1. AlBN2 (space group P-4m2), at 7.5 GPa: PBEsol on HSE06 bands + SOC electron mobility at 300 K (mean over directions) 704.2 cm²/(V s), electron mobility at 300 K (in the basal plane) 820.6 cm²/(V s), electron mobility at 300 K (along c) 471.3 cm²/(V s), hole mobility at 300 K (mean over directions) 97.09 cm²/(V s), hole mobility at 300 K (in the basal plane) 110.0 cm²/(V s), hole mobility at 300 K (along c) 71.28 cm²/(V s)
2. spinel Ni2GeO4: PBEsol+SOC largest spin moment on one atom 1.544 μB, largest orbital moment on one atom, in size 0.144 μB; vs measured: ordered moment 2.2 μB (cubic, for Ni, 4.2 K)
3. Sr6Se3TeS2 (space group C2/m): HLE16 calculated band gap 3.41 eV
4. Cu2NiSiO4 (space group P2/m), -0.8% uniaxial strain along [001]: DFT-PBEsol lowest optical phonon at the zone centre (negative if imaginary) 84.07 cm⁻¹
5. Al4Ga (space group I4/m): DFT (LDA) lowest optical phonon at the zone centre (negative if imaginary) 133.4 cm⁻¹
6. SnP2 (space group Pa-3): optB88-vdW calculated band gap 0.00 eV
7. In2AlGaB2As6 (space group P1): PET-OMat-S (machine-learned potential) formation energy -0.07 eV/atom
8. KAsO3 (space group R-3): DFT-HSE06 mean electron effective mass 0.46 m_e